compound & symmetry & system & method & remark & ¹¹B Fermi contact term A_iso [MHz] & A_dip(¹¹B) (A∥ = A_iso + 2A_dip) [MHz] \\
\hline
boron nitride & F4̄3m, #216 & Be on the B site paired with C on the N site, charge -1, spin 1/2, about C3v symmetry, nucleus: B with 4 N at 1.56 to 1.57 Å, 2.85 Å from the atom with the most spin, mean of 3 alike & r2SCAN on HSE06 geometries & in a test radical the isotropic part was over 25% off the all-electron value & -2.20 & 0.83 \\
wurtzite GaN & P63mc & B on Ga's site next to Fe on Ga's site, charge +1, spin 3, about C1 symmetry, nucleus: B with 3 N at 1.52 to 1.53 Å, part of the defect, 3.16 Å from the atom with the most spin & r2SCAN on HSE06 geometries & a state with opposed spins is lower; not HSE06's ground state; in a test radical the isotropic part was over 25% off the all-electron value & 1.26 & 0.62 \\
3C-silicon carbide & F4̄3m, #216 & B on the C site paired with P on the Si site, 3C polytype, charge +1, spin 1/2, about Cs symmetry, nucleus: B with 1 P at 1.86 Å and 3 Si at 1.95 to 2.02 Å, part of the defect and with the most spin & HSE06 & probably depends on the cell's size; in a test radical the isotropic part was over 25% off the all-electron value & 10.6 & 22.5 \\
C & Fd-3m & B on C's site next to B on C's site, charge -1, spin 1/2, about D3d symmetry, nucleus: B with 3 C at 1.56 Å and 1 B at 1.77 Å, part of the defect and with the most spin, mean of 2 alike & r2SCAN on HSE06 geometries & in a test radical the isotropic part was over 25% off the all-electron value & 49.8 & 30.0 \\